When interstitial H near the interface of amorphous Al2O3 on amorphous InGaZnO4 (6.5 Å into the amorphous InGaZnO4 from interface 2, bonded to 1 O at charge +1, bonded to 2 Zn at charge -1) is calculated with hybrid DFT (HSE06) (remark: one site in one model; one charge is only metastable; the glass itself may hold the carrier; this method missed its lab check), the trap energy ET − EV for the +1/-1 transition, with respect to the a-InGaZnO4 valence band is 3.61 eV, the trap depth below the conduction band of amorphous InGaZnO4, +1/-1 transition is -0.99 eV, the trap energy ET − EV for the +1/-1 transition, with respect to the a-Al2O3 valence band is 3.55 eV and the trap depth below the conduction band of amorphous Al2O3, +1/-1 transition is 1.89 eV.
When an O vacancy with added F near the interface of amorphous SiO2 on amorphous InGaZnO4 (model 2) (0.4 Å into the amorphous SiO2 from interface 1) is calculated with TASK (remark: one site in one model; one charge is only metastable; includes a wider rearrangement of the stack; the same calculation in HSE06 missed its lab check), the trap energy ET − EV for the +1/0 transition, with respect to the a-InGaZnO4 valence band is 4.01 eV and the trap energy ET − EV for the +1/-1 transition, with respect to the a-InGaZnO4 valence band is 2.85 eV.